[rev-vdW-DF2] reaction Ru(C2H5)Cp(CO)2* → Ru(C2H5)(CO)2* + (Cp)* on Ru(10-15) precovered with 8.9 NH per nm², surface cell area 1.69 nm² (remark: this method missed its lab check on clean surfaces' barriers; the barrier may be too high, as the path starts above the reactants' lowest state; only an estimate, as no saddle converged): ETS − EIS, with the adsorbed reactant as initial state = 2.65 eV, apparent activation energy relative to the gas-phase reactant = 1.02 eV
[optB88-vdW//rev-vdW-DF2] SiH3CH3(ads) → CH3(ads) + SiH3(ads) on Si-terminated TiSi2(111) (C54 phase) precovered with 8.8×10¹⁴ Si atoms/cm², surface cell area 1.36 nm² (remark: the same calculation in rev-vdW-DF2 missed its lab check on clean surfaces' barriers): ETS − EIS, with the adsorbed reactant as initial state = 1.71 eV, ETS − E(separately adsorbed products) = 2.22 eV, apparent activation energy relative to the gas-phase reactant = 1.33 eV
[rev-vdW-DF2] the reaction Ni(CH2CHCH2)2* → Ni(CH2CHCH2)* + CH2CHCH2* on Si-terminated NiSi2(111) precovered with 2.6 N(CH3)2 per nm², 1.15 nm² cell (remark: this method missed its lab check on clean surfaces' barriers): ETS − EIS, with the adsorbed reactant as initial state = 0.31 eV, apparent activation energy relative to the gas-phase reactant = -1.82 eV, transition-state destabilization relative to the clean surface, both energies referenced to the gas (positive = less stable) = 0.91 eV
[rev-vdW-DF2] H-elimination step SiH3OCH(CH2N(CH3)2)(CH3)(ad) → SiH2OCH(CH2N(CH3)2)(CH3)(ad) + H(ad) on Ni(111) (remark: this method missed its lab check; the path may rise further; it probably has a faster way to split; only an estimate, as no saddle converged): ETS − EIS, with the adsorbed reactant as initial state = 0.23 eV, apparent activation energy relative to the gas-phase reactant = -0.56 eV
[RPBE//rev-vdW-DF2] decomposition of surface-bound CH3CH2OH to surface-bound CH2CH2OH and H on Ir(111) with 7.8 coadsorbed Cl atoms per nm², surface cell area 1.03 nm² (remark: the layer rearranges into a higher form than its reference, and a lower one may exist; the barrier may be too high, as the path starts above the reactants' lowest state; the search may have missed a lower arrangement of the layer; the reactant is unbound in this method, so this means little): ETS − EIS, with the adsorbed reactant as initial state = 1.88 eV
[RPBE//rev-vdW-DF2] cyclo[CH2CH2CH2CHCH]* → cyclo[CH2CH2CHCHCH]* + H* on the Al/Cu-terminated η2-CuAl(001) surface (axes b < c < a): ETS − EIS, with the adsorbed reactant as initial state = 1.14 eV, apparent activation energy relative to the gas-phase reactant = 0.77 eV
[r2SCAN+rVV10//rev-vdW-DF2] Al(CH3O)(ads) → Al(ads) + CH3O(ads) on Al3Ta(110), Al termination (remark: the same calculation in rev-vdW-DF2 missed its lab check): ETS − EIS, with the adsorbed reactant as initial state = 0.40 eV
[optB88-vdW//rev-vdW-DF2] SiClCH3* → SiCH3* + Cl* on the Si-terminated Mo5Si3(110) surface (remark: the same calculation in rev-vdW-DF2 missed its lab check): ETS − EIS, with the adsorbed reactant as initial state = 0.76 eV
[optB88-vdW//rev-vdW-DF2] reaction N2H4* → 2 NH2* on Rh(111) precovered with 2.5 Me-amd per nm², 1.57 nm² cell, Me-amd: N,N'-dimethylacetamidinate (remark: the same calculation in rev-vdW-DF2 missed its lab check on clean surfaces' barriers): ETS − EIS, with the adsorbed reactant as initial state = 0.55 eV, ETS − E(separately adsorbed products) = 1.83 eV
[rev-vdW-DF2] reaction Pt(MeCp)(CH3)3* → Pt(cyclo[C(CH2)CHCHCHCH])(CH3)3* + H* on Pt(111) (remark: this method missed its lab check): ETS − EIS, with the adsorbed reactant as initial state = 0.82 eV, apparent activation energy relative to the gas-phase reactant = -0.64 eV
[optB88-vdW//rev-vdW-DF2] the reaction BH2N(C(CH3)(NCH(CH3)2))(CH(CH3)2)* → BHN(C(CH3)(NCH(CH3)2))(CH(CH3)2)* + H* on Co(0001) (remark: the same calculation in rev-vdW-DF2 missed its lab check; a lower, chelated state may have been missed): ETS − EIS, with the adsorbed reactant as initial state = 0.50 eV
[rev-vdW-DF2] reaction Ta(Cp)* → Ta(cyclo[CCHCHCHCH])* + H* on Si-terminated TaSi2(10-12) precovered with 11.8 Si per nm², surface cell area 1.53 nm² (remark: this method missed its lab check on clean surfaces' barriers): ETS − EIS, with the adsorbed reactant as initial state = 2.13 eV, ETS − E(separately adsorbed products) = 1.85 eV, transition-state destabilization relative to the clean surface, both energies referenced to the gas (positive = less stable) = -0.05 eV
[optB88-vdW//rev-vdW-DF2] reaction MoCl* → Mo* + Cl* on Si-terminated Mo3Si(110) precovered with 5.9 Si per nm², surface cell area 1.35 nm² (remark: the same calculation in rev-vdW-DF2 missed its lab check on clean surfaces' barriers; the surface itself rearranges; the top lies below the separated reactants or products): ETS − EIS, with the adsorbed reactant as initial state = 0.24 eV, transition-state destabilization relative to the clean surface, both energies referenced to the gas (positive = less stable) = -0.51 eV
[rev-vdW-DF2] H2* → 2 H* on ethylbenzene-precovered Mo(321) (1.8 PhEt nm⁻²), 1.67 nm² cell, PhEt: ethylbenzene (remark: this method missed its lab check on clean surfaces' barriers; it may split as it lands): ETS − EIS, with the adsorbed reactant as initial state = 0.00 eV
[r2SCAN+rVV10//rev-vdW-DF2] decomposition of adsorbed SiCl3CH3 to adsorbed CH3 and adsorbed SiCl3 on Si/Ti-terminated Ti5Si3(0001) (remark: the same calculation in rev-vdW-DF2 missed its lab check; run without spin, with rev-vdW-DF2's change with spin added; the program warned about an electronic state; only an estimate, as no saddle converged): ETS − EIS, with the adsorbed reactant as initial state = 0.34 eV, apparent activation energy relative to the gas-phase reactant = -0.77 eV
[r2SCAN+rVV10//rev-vdW-DF2] the reaction COH* → CO* + H* on Si-terminated ZrSi2(021) (axes c < a < b) (remark: the same calculation in rev-vdW-DF2 missed its lab check): ETS − EIS, with the adsorbed reactant as initial state = 0.63 eV
[rev-vdW-DF2] the reaction CH2C* → CH2* + C* on Al-terminated NiAl(100) (remark: this method missed its lab check): ETS − EIS, with the adsorbed reactant as initial state = 1.41 eV
[RPBE//rev-vdW-DF2] the reaction SiN(C(CH3)(NCH(CH3)2))(CH(CH3)2)* → iPr-amd* + Si* on Co/Si-terminated CoSi2(110), iPr-amd: N,N'-diisopropylacetamidinate: ETS − EIS, with the adsorbed reactant as initial state = 1.03 eV
[r2SCAN+rVV10//rev-vdW-DF2] the reaction Mo(CO)6* → Mo(CO)5* + CO* on Si-terminated tetragonal MoSi2(112) precovered with 4.8 I per nm², 1.65 nm² cell (remark: the same calculation in rev-vdW-DF2 missed its lab check on clean surfaces' barriers): ETS − EIS, with the adsorbed reactant as initial state = 1.35 eV, apparent activation energy relative to the gas-phase reactant = 0.77 eV
[rev-vdW-DF2] SiCl3OH(ads) → SiCl3(ads) + OH(ads) on Si-terminated WSi2(112) (tetragonal phase) precovered with 12.9×10¹⁴ O atoms/cm², surface cell area 1.24 nm² (remark: this method missed its lab check on clean surfaces' barriers; the surface itself rearranges; it may split as it lands; may include a further rebuilding of the surface; only an estimate, as no saddle converged): ETS − EIS, with the adsorbed reactant as initial state = 1.82 eV
[rev-vdW-DF2] CH3N_ads → CH3_ads + N_ads on aluminum-terminated Ni2Al3(10-11) (remark: this method missed its lab check): ETS − EIS, with the adsorbed reactant as initial state = 1.49 eV
[r2SCAN+rVV10//rev-vdW-DF2] the reaction SiH3CH3* → CH3* + SiH3* on Si-terminated MnP-type RhSi(011) (axes b < a < c) precovered with 20.2 Rh per nm², 1.58 nm² cell (remark: the same calculation in rev-vdW-DF2 missed its lab check on clean surfaces' barriers; it may split as it lands; the path may rise further; only an estimate, as no saddle converged; further bonds break past the saddle): ETS − EIS, with the adsorbed reactant as initial state = 0.01 eV
[RPBE//rev-vdW-DF2] reaction Sc(acac)3* → Sc(CH3C(O)CHC(CH2)O)(acac)2* + H* on Al/Sc-terminated Al3Sc(111) precovered with 6.9 H per nm², 2.03 nm² cell, acac: acetylacetonate (remark: the search may have missed a lower arrangement of the layer; the reactant is unbound in this method, so this means little): ETS − EIS, with the adsorbed reactant as initial state = 1.49 eV
[optB88-vdW//rev-vdW-DF2] decomposition of adsorbed RuH(PF3)4 to adsorbed RuH(PF3)3 and adsorbed PF3 on Al/Ru-terminated RuAl(110) (remark: the same calculation in rev-vdW-DF2 missed its lab check; a lower path, on which other bonds change too, may exist): ETS − EIS, with the adsorbed reactant as initial state = 0.37 eV